Simulation summary

VMnFeCo in F-43m, Cr substituting for Mn, 1 in 8 by r²SCAN (remark: doubtful) → density of states within about 0.4 eV of the Fermi level 0.356 states/eV per atom, spin polarisation near the Fermi level 34.47 %, net spin moment of the cell 38.73 μB, largest spin moment on one atom 3.110 μB
Ni1 Si3 Zr2 in Fmmm, Sc substituting for Zr (next to 2 Ni and 10 Si), 1/8 substitution by OFR2 → density of states within about 0.4 eV of the Fermi level 0.313 states/eV per atom
Cu2 Mo2 Ni1 Pt6 W1 in Amm2 by r²SCAN → density of states within about 0.4 eV of the Fermi level 0.777 states/eV per atom, energy of mixing from Mo2WPt6Cu3 and Mo2WPt6Ni3 in the Cmmm structure 6.499 meV/atom
Ga2 Mg1 Rh2 Zn1 in P3̄m1, neutral Mg-site vacancy, 36 atoms per supercell by r²SCAN → density of states within about 0.4 eV of the Fermi level 0.398 states/eV per atom
pyrite IrO₂, F substituting for O, with 12.5% fluorine by MS2 → density of states within about 0.4 eV of the Fermi level 0.572 states/eV per atom
C1 Si1 Ti3 in Cmcm, Mn substituting for Ti (14-fold site), 1/18 substitution by GGA-PBEsol → density of states within about 0.4 eV of the Fermi level 0.629 states/eV per atom, spin polarisation near the Fermi level 2.90 %, net spin moment of the cell 1.325 μB, largest spin moment on one atom 1.621 μB
Ge1 Hf4 Si1 in I422 by vdW-DF-cx → density of states within about 0.4 eV of the Fermi level 0.457 states/eV per atom
B2 Fe3 in P4/mbm, Co substituting for Fe (4-fold site), 1/24 substitution by GGA-PBEsol → density of states within about 0.4 eV of the Fermi level 0.794 states/eV per atom, spin polarisation near the Fermi level -20.22 %, net spin moment of the cell 39.66 μB, largest spin moment on one atom 1.889 μB